Simulation summary

At the optB88-vdW level, Ge3 Se4 Sn3 Te2 [Cm] (remark: doubtful: it includes the strain energy of another functional's geometry) shows a ΔH_f of -0.31 eV atom⁻¹.